Simulation summary

We ran HISS on interstitial H near the Si(001)/Si4O5N2 interface (1.3 Å on the Si side of interface 1, coordinated by 1 Si at charge +1 and by 1 Si at charge -1) (remark: one site in one model; shallow levels aren't counted; includes a wider rearrangement of the stack; its depth differs with its charge) and found that its equilibrium trap charge state with E_F at E_v of Si is 1 e and its thermodynamically stable charge state for E_F at the Si CBM is -1 e.